Calculated properties

1. Fe3ZnGe2 (P6/mmm): r²SCAN (remark: doubtful) energy of formation 0.04 eV per atom